Calculated properties

crystal; space group; system; method; CBM depth below vacuum [eV]
Sc2O3; P-3m1; (0001) surface, 5.6 Å film; GGA-PBEsol; 3.18